An O atom (bonded to 2 In and 1 Ga at 1.85 to 2.14 Å) in amorphous mixed oxide of indium, gallium and zinc in the atomic proportions 4:2:3 (pristine structure from quench run 5) was studied in HSE06 on r2SCAN geometries (remark: such values missed their lab check; a learned potential made the glass), where its quadrupole coupling C_Q of ¹⁷O equals 5.05 MHz.
An O atom (bonded to 4 In; 3.00 Å from the defect) at interstitial H (charge -1; as H on metal; nearest metals In at 1.9 Å, In at 2.0 Å, In at 2.8 Å, In at 2.8 Å and In at 3.1 Å) in non-crystalline In2O3 was studied in HSE06 on r2SCAN geometries (remark: such values missed their lab check; a learned potential made the glass; usually not the lowest form at this charge; includes a lasting rearrangement of the glass), where its quadrupole coupling C_Q of ¹⁷O equals -2.74 MHz.
An O atom (bonded to 1 In and 2 Zn at 1.90 to 2.06 Å) in amorphous mixed oxide of indium, gallium and zinc in the atomic proportions 2:1:2 (pristine structure from quench run 4) was studied in LAK on r2SCAN geometries (remark: such values missed their lab check; a learned potential made the glass), where its quadrupole coupling C_Q of ¹⁷O equals 3.61 MHz.
Within HSE06 on r2SCAN geometries, an O atom (bonded to 1 In and 2 Ga; 2.93 Å from the defect) at interstitial H (charge -1; as H on metal; nearest metals In at 1.8 Å, Ga at 1.8 Å, Zn at 2.8 Å, Ga at 3.0 Å and In at 3.1 Å) in amorphous In-Ga-Zn oxide (In:Ga:Zn = 2:3:1) (remark: such values missed their lab check; a learned potential made the glass; usually not the lowest form at this charge) is found to have a quadrupole coupling C_Q of ¹⁷O of 3.82 MHz.
Within HSE06 on r2SCAN geometries, an O atom (bonded to 2 In and 1 Ga at 1.82 to 2.20 Å) in a-InGaZnO4 at a low density of 5.53 g/cm³ (pristine structure from quench run 1) (remark: such values missed their lab check; a learned potential made the glass) is found to have a quadrupole coupling C_Q of ¹⁷O of 4.88 MHz.
Within LAK on r2SCAN geometries, an O atom (bonded to 1 In and 2 Ga; 3.47 Å from the defect) at an O vacancy holding one H (charge +1; as H on metal; the missing O was bonded to 3 Ga; nearest metals Ga at 2.0 Å, Ga at 2.2 Å, Ga at 2.7 Å, Ga at 3.0 Å and Ga at 3.3 Å) in a-In-Ga-O (cation ratio In:Ga = 1:5) (remark: such values missed their lab check; a learned potential made the glass; includes a lasting rearrangement of the glass) is found to have a quadrupole coupling C_Q of ¹⁷O of 5.40 MHz.
Within LAK on r2SCAN geometries, an O atom (bonded to 3 Ga at 1.83 to 2.01 Å) in amorphous Ga2O3 (defect-free, quenched sample 4) (remark: such values missed their lab check; a learned potential made the glass) is found to have a quadrupole coupling C_Q of ¹⁷O of 5.83 MHz.
An O atom (bonded to 1 In and 3 Zn at 1.98 to 2.13 Å) in a-In-Zn-O (cation ratio In:Zn = 1:3) (pristine structure from quench run 2) was studied in r2SCAN with semicore states (remark: such values missed their lab check; a learned potential made the glass), where its quadrupole coupling C_Q of ¹⁷O equals -1.47 MHz.
An O atom (bonded to 1 In, 1 Ga and 2 Zn at 1.95 to 2.22 Å) in amorphous mixed oxide of indium, gallium and zinc in the atomic proportions 3:1:2 (pristine structure from quench run 3) was studied in HSE06 on r2SCAN geometries (remark: such values missed their lab check; a learned potential made the glass), where its quadrupole coupling C_Q of ¹⁷O equals -2.80 MHz.
Within r2SCAN, an O atom (bonded to 2 In and 1 Zn; 2.58 Å from the defect) at interstitial H (charge -1; as H on metal; nearest metals In at 1.8 Å, Zn at 1.9 Å, In at 2.3 Å, Ga at 2.5 Å and Zn at 3.4 Å) in amorphous In-Ga-Zn oxide (In:Ga:Zn = 5:1:3) (remark: such values missed their lab check; a learned potential made the glass; usually not the lowest form at this charge) is found to have a quadrupole coupling C_Q of ¹⁷O of 5.13 MHz and a field-gradient asymmetry η of 0.51.
Within r2SCAN, an O atom (bonded to 1 In, 1 Ga and 1 Zn; to 1 In, 2 Ga and 1 Zn without the defect; 3.15 Å from the defect) at an O vacancy holding one H (charge -1; as H on metal; the missing O was bonded to 1 In, 1 Ga and 1 Zn; nearest metals Zn at 1.5 Å, Ga at 1.6 Å, In at 2.4 Å, Ga at 3.1 Å and Zn at 3.3 Å) in amorphous mixed oxide of indium, gallium and zinc in the atomic proportions 1:3:2 (remark: such values missed their lab check; a learned potential made the glass; the structure isn't a minimum in HSE06; metals trap two of the electrons, and in HSE06 such forms are almost never as stable as charge +1) is found to have a quadrupole coupling C_Q of ¹⁷O of -3.17 MHz and a field-gradient asymmetry η of 0.26.
Within LAK on r2SCAN geometries, an O atom (bonded to 3 Ga; 2.83 Å from the defect) at an O vacancy (charge +2; the missing O was bonded to 1 In, 1 Ga and 2 Zn; nearest metals Zn at 1.7 Å, Zn at 2.1 Å, Ga at 2.3 Å, In at 2.7 Å and Zn at 3.1 Å) in amorphous mixed oxide of indium, gallium and zinc in the atomic proportions 1:1:4 (remark: such values missed their lab check; a learned potential made the glass) is found to have a quadrupole coupling C_Q of ¹⁷O of 5.31 MHz.
An O atom (bonded to 3 Ga; 3.23 Å from the defect) at an O vacancy holding one H (charge -1; as H on metal; the missing O was bonded to 1 In and 2 Ga; nearest metals Ga at 1.9 Å, Ga at 2.0 Å, In at 2.2 Å, In at 3.1 Å and Ga at 3.2 Å) in a-In-Ga-O (cation ratio In:Ga = 1:1) was studied in r2SCAN (remark: such values missed their lab check; a learned potential made the glass; it may ionize in a larger cell; metals trap two of the electrons, and in HSE06 such forms are almost never as stable as charge +1), where its quadrupole coupling C_Q of ¹⁷O equals 5.47 MHz and its field-gradient asymmetry η equals 0.55.
Within HSE06 on r2SCAN geometries, an O atom (neighbours Zn at 2.03 Å (which has 3 O), In at 2.11 Å (4 O), In at 2.19 Å (6 O), In at 2.25 Å (6 O); 2.56 Å from the defect) at interstitial H (charge -1; as H on metal; nearest metals Zn at 1.7 Å, In at 2.0 Å, Zn at 2.5 Å, Ga at 3.1 Å and Zn at 3.1 Å) in amorphous mixed oxide of indium, gallium and zinc in the atomic proportions 1:1:2 (remark: such values missed their lab check; a learned potential made the glass; usually not the lowest form at this charge) is found to have a quadrupole coupling C_Q of ¹⁷O of 1.79 MHz and a field-gradient asymmetry η of 0.62.
An O atom (neighbours Zn at 1.97 Å (which has 4 O), Zn at 2.04 Å (4 O), In at 2.13 Å (4 O), In at 2.27 Å (6 O); 2.62 Å from the defect) at an O vacancy holding one H (charge +1; as H on metal; the missing O was bonded to 1 In, 1 Ga and 1 Zn; nearest metals Ga at 1.8 Å, In at 2.0 Å, Zn at 2.8 Å, In at 3.4 Å and Zn at 3.7 Å) in amorphous In-Ga-Zn oxide (In:Ga:Zn = 5:1:6) was studied in r2SCAN (remark: such values missed their lab check; a learned potential made the glass), where its quadrupole coupling C_Q of ¹⁷O equals 2.72 MHz and its field-gradient asymmetry η equals 0.66.
Within LAK on r2SCAN geometries, an O atom (bonded to 4 In at 2.09 to 2.25 Å) in a-In-Ga-O (cation ratio In:Ga = 3:1) (pristine structure from quench run 4) (remark: such values missed their lab check; a learned potential made the glass) is found to have a quadrupole coupling C_Q of ¹⁷O of -2.92 MHz.
Within LAK on r2SCAN geometries, an O atom (bonded to 1 Ga and 2 Zn; 3.73 Å from the defect) at an O vacancy holding two H (charge +2; as one H on metal and a hydroxyl; the missing O was bonded to 3 Ga; nearest metals Ga at 1.6 Å, Ga at 2.0 Å, Ga at 2.7 Å, Ga at 3.4 Å and Ga at 3.4 Å) in a-Ga-Zn-O (cation ratio Ga:Zn = 2:1) (remark: such values missed their lab check; a learned potential made the glass; includes a lasting rearrangement of the glass) is found to have a quadrupole coupling C_Q of ¹⁷O of 4.71 MHz.
An O atom (bonded to 3 Ga at 1.84 to 1.90 Å) in a-Ga-Zn-O (cation ratio Ga:Zn = 1:1) (pristine structure from quench run 1) was studied in r2SCAN with semicore states (remark: such values missed their lab check; a learned potential made the glass), where its quadrupole coupling C_Q of ¹⁷O equals 6.38 MHz.
An O atom (bonded to 1 In, 1 Ga and 2 Zn at 1.81 to 2.49 Å) in amorphous mixed oxide of indium, gallium and zinc in the atomic proportions 1:3:6 (pristine structure from quench run 4) was studied in HSE06 on r2SCAN geometries (remark: such values missed their lab check; a learned potential made the glass), where its quadrupole coupling C_Q of ¹⁷O equals -2.14 MHz.
Within r2SCAN, an O atom (bonded to 3 Ga at 1.86 to 1.87 Å) in amorphous Ga-Zn oxide (Ga:Zn = 5:1) (defect-free, quenched sample 1) (remark: such values missed their lab check; a learned potential made the glass) is found to have a quadrupole coupling C_Q of ¹⁷O of 5.81 MHz and a field-gradient asymmetry η of 0.25.
An O atom (bonded to 2 In and 2 Zn; 2.93 Å from the defect) at an O vacancy (charge 0; the missing O was bonded to 4 In; nearest metals In at 2.1 Å, In at 2.2 Å, In at 2.6 Å, In at 2.7 Å and Zn at 3.3 Å) in a-In-Zn-O (cation ratio In:Zn = 5:1) was studied in LAK on r2SCAN geometries (remark: such values missed their lab check; a learned potential made the glass; the structure isn't a minimum in HSE06), where its quadrupole coupling C_Q of ¹⁷O equals 1.67 MHz.